Calculated properties

At the DFT-r2SCAN level, NiPdCuSb (F-43m, cubic) shows a R(450 nm) of 49 %, a R(550 nm) of 42 %, a R(633 nm) of 34 % and a R(650 nm) of 36 %. At the DFT-r2SCAN level, Hf6NiP2 (P-62m, hexagonal) shows a R(450 nm) of 48 %, a R(550 nm) of 50 %, a R(633 nm) of 58 % and a R(650 nm) of 58 %. At the DFT-r2SCAN level, SrCuP (P63/mmc, hexagonal) shows a R(450 nm) of 43 %, a R(550 nm) of 46 %, a R(633 nm) of 42 % and a R(650 nm) of 41 %. At the DFT-r2SCAN level, Zr3Au2Ga4 (C2/m, monoclinic) shows a R(450 nm) of 49 %, a R(550 nm) of 49 %, a R(633 nm) of 52 % and a R(650 nm) of 52 %.